Calculated properties

[r2SCAN] Ba2YPtO6 (Fm-3m): bare Drude plasma energy = 1.59 eV, position of the lowest plasmon resonance = 0.82 eV, photon-energy span of the clear window above the plasmon = 0.60 eV, fraction of incident sunlight absorbed by an opaque specimen = 84 %, daylight transmission at 10 nm thickness = 91 %, average interband contribution to Im(ε) in the 800–2500 nm range = 0.65
[r2SCAN] PrRh2B2C (I4/mmm): bare Drude plasma energy = 4.65 eV, lowest of the three principal unscreened plasma energies = 4.30 eV, position of the lowest plasmon resonance = 14.16 eV, fraction of incident sunlight absorbed by an opaque specimen = 46 %, daylight transmission at 10 nm thickness = 25 %, spectral width of the indefinite-permittivity range = 0.00 eV